First-principles data

Calculations on Re(Hf) in ferroelectric orthorhombic HfO₂ (atoms exchanged with reservoirs of the pure elements) with r2SCAN with HSE06 band edges (remark: not checked against measurements) yield a ΔHf (EF = E_VBM + Eg/2) of 8.05 eV and a favoured charge state with the Fermi energy at the middle of the band gap of 0.00 e.
With r2SCAN with HSE06 band edges, we obtain for Naᵢ in cubic GaP (atoms exchanged with reservoirs of the pure elements) (remark: a lower state may be missing; not checked against measurements) a ΔHf (EF = E_VBM + Eg/2) of 1.29 eV and a favoured charge state with the Fermi energy at the middle of the band gap of 1 e.
With r2SCAN with HSE06 band edges, we obtain for As(Hf) in ordered Hf₀.₅Zr₀.₅O₂ [P1̄] (ordered compound, μi set to the pure elements) (remark: not checked against measurements) a ΔHf (EF = E_VBM + Eg/2) of 8.42 eV and a favoured charge state with the Fermi energy at the middle of the band gap of -1 e.
With hybrid DFT (HSE06), we obtain for interstitial Si in WO3 [P21/c] (with the pure elements as reservoirs) (remark: a lower state may be missing; not checked against measurements) a ΔHf (EF = E_VBM + Eg/2) of -6.44 eV, a favoured charge state with the Fermi energy at the middle of the band gap of 4 e and a charge-state +4 formation energy (EF at the VB maximum) of -12.67 eV.